Within r2SCAN, the (110) surface of Zr2Cu in I4/mmm (4.5 Å film) is found to have an average nearest-neighbor distance of 2.619 angstrom, a separation of the film's two opposite outermost atomic planes of 2.098 angstrom and a smallest interatomic separation of 2.619 angstrom.
The (010) surface of Cs2GeSeTe in P21/m (8.8 Å film) was studied in PBEsol, where its average nearest-neighbor distance equals 2.872 angstrom, its separation of the film's two opposite outermost atomic planes equals 7.605 angstrom and its smallest interatomic separation equals 2.398 angstrom.
Within r2SCAN, Zr8Au(001) surface in I4/mmm, tetragonal (4.2 Å thick film) is found to have an average nearest-neighbor distance of 2.914 angstrom, a separation of the film's two opposite outermost atomic planes of 2.085 angstrom and a smallest interatomic separation of 2.857 angstrom.
rhombohedral SmOF(0001) surface (12.8 Å thick film) was studied in PBEsol, where its average nearest-neighbor distance equals 2.348 angstrom, its separation of the film's two opposite outermost atomic planes equals 11.04 angstrom and its smallest interatomic separation equals 2.280 angstrom.
Within HSE06, Ca2BiF(110) surface in P21/c, monoclinic (10.6 Å thick film) is found to have an average nearest-neighbor distance of 2.491 angstrom, a separation of the film's two opposite outermost atomic planes of 9.067 angstrom and a smallest interatomic separation of 2.216 angstrom.
The (10-10) surface of IrCo5 in P-62m (15.1 Å film) was studied in PBEsol, where its average nearest-neighbor distance equals 2.442 angstrom, its separation of the film's two opposite outermost atomic planes equals 13.65 angstrom and its smallest interatomic separation equals 2.342 angstrom.
CoCuSn4(101) surface in P4/mmm, tetragonal (7.2 Å thick film) was studied in r2SCAN, where its average nearest-neighbor distance equals 2.656 angstrom, its separation of the film's two opposite outermost atomic planes equals 5.507 angstrom and its smallest interatomic separation equals 2.607 angstrom.
MoFe2B4(001) surface in Immm, orthorhombic (12.5 Å thick film) was studied in PBEsol, where its average nearest-neighbor distance equals 1.938 angstrom, its separation of the film's two opposite outermost atomic planes equals 10.82 angstrom and its smallest interatomic separation equals 1.779 angstrom.
Within PBEsol, a (11-20)-oriented film of KTl (thickness ~11 Å, Hg replacing the outermost Tl atoms) (remark: doubtful: the cells may differ in a second way, such as a distortion that only some of them made, so their differences needn't come from the stated change) is found to have an average nearest-neighbor distance of 3.291 angstrom, a distance between the outermost atomic planes of 8.924 angstrom and a nearest-neighbor distance between a substituted site and the rest of the film of 2.956 angstrom.
Within r2SCAN, tetragonal scheelite BiVO4(101) surface in I41/a, tetragonal (4.7 Å thick film) is found to have an average nearest-neighbor distance of 1.773 angstrom, a separation of the film's two opposite outermost atomic planes of 3.800 angstrom and a smallest interatomic separation of 1.641 angstrom.
Within HSE06, Fr2Te3(110) surface in Cmc21, orthorhombic (6.9 Å thick film) is found to have an average nearest-neighbor distance of 3.185 angstrom, a separation of the film's two opposite outermost atomic planes of 5.876 angstrom and a smallest interatomic separation of 2.751 angstrom.
HfPtPd2(001) surface in Cmcm, orthorhombic (9.2 Å thick film) was studied in r2SCAN, where its average nearest-neighbor distance equals 2.710 angstrom, its separation of the film's two opposite outermost atomic planes equals 6.956 angstrom and its smallest interatomic separation equals 2.672 angstrom.
Within PBEsol, a (10-10)-oriented film of WRu5 (~8 Å thick ({11-20} of the parent hexagonal lattice), outermost Ru replaced by Co) is found to have an average nearest-neighbor distance of 2.483 angstrom, a distance between the outermost atomic planes of 6.322 angstrom and a nearest-neighbor distance between a substituted site and the rest of the film of 2.457 angstrom.
Within HSE06, NaLuSe2(11-20) surface in R-3m, rhombohedral (10.0 Å thick film) is found to have an average nearest-neighbor distance of 2.781 angstrom, a separation of the film's two opposite outermost atomic planes of 8.303 angstrom and a smallest interatomic separation of 2.676 angstrom.
A freestanding sheet of TiSnPtSe6 in P312, trigonal (number of layers: 2) was studied in r²SCAN+rVV10, where its average nearest-neighbor distance equals 2.534 angstrom, its distance between the outermost atomic planes equals 9.109 angstrom and its average spacing between neighboring layers equals 6.130 angstrom.
Within HSE06+D3, a freestanding sheet of ZnTe in R-3m, rhombohedral (number of layers: 3) is found to have an average nearest-neighbor distance of 2.649 angstrom, a distance between the outermost atomic planes of 17.88 angstrom and an average spacing between neighboring layers of 7.073 angstrom.
Within r2SCAN, AuAg5(101) surface in P4/mmm, tetragonal (11.2 Å thick film) is found to have an average nearest-neighbor distance of 2.837 angstrom, a separation of the film's two opposite outermost atomic planes of 10.08 angstrom and a smallest interatomic separation of 2.777 angstrom.
ordered Ti2CS0.5Se0.5(11-20) surface in P-6m2, hexagonal (6.4 Å thick film) was studied in r2SCAN, where its average nearest-neighbor distance equals 2.166 angstrom, its separation of the film's two opposite outermost atomic planes equals 6.102 angstrom and its smallest interatomic separation equals 2.037 angstrom.
Within PBEsol, SnS(100) surface in P4/nmm, tetragonal (10.4 Å thick film) is found to have an average nearest-neighbor distance of 2.585 angstrom, a separation of the film's two opposite outermost atomic planes of 8.075 angstrom and a smallest interatomic separation of 2.459 angstrom.
TaWSi(010) surface in Ima2, orthorhombic (12.0 Å thick film) was studied in r2SCAN, where its average nearest-neighbor distance equals 2.542 angstrom, its separation of the film's two opposite outermost atomic planes equals 10.58 angstrom and its smallest interatomic separation equals 2.415 angstrom.
Within r2SCAN, Sc5Co(100) surface in C2/m, monoclinic (10.1 Å thick film) is found to have an average nearest-neighbor distance of 2.745 angstrom, a separation of the film's two opposite outermost atomic planes of 8.278 angstrom and a smallest interatomic separation of 2.579 angstrom.
Within HSE06, MgCdZnSe3(11-20) surface in P3m1, trigonal (6.2 Å thick film) is found to have an average nearest-neighbor distance of 2.486 angstrom, a separation of the film's two opposite outermost atomic planes of 4.668 angstrom and a smallest interatomic separation of 2.393 angstrom.
Mg2Au3Bi(101) surface in P4/mmm, tetragonal (15.8 Å thick film) was studied in r2SCAN, where its average nearest-neighbor distance equals 2.799 angstrom, its separation of the film's two opposite outermost atomic planes equals 14.62 angstrom and its smallest interatomic separation equals 2.687 angstrom.
Within r²SCAN+D3(BJ), a freestanding sheet of Bi5SbS3Te6 in Cm, monoclinic (number of layers: 2) is found to have an average nearest-neighbor distance of 2.931 angstrom, a distance between the outermost atomic planes of 17.93 angstrom and an average spacing between neighboring layers of 10.26 angstrom.